First-principles data

At the r2SCAN+rVV10 level, CoSrO₆I (P312) (fixed SrRhO₆I cell) shows a theoretical band gap of 1.89 eV.
According to DFT-r2SCAN, ZrSn2N4 (R3m) (remark: without LO-TO splitting) has a top zone-centre optical mode of 782 cm^-1.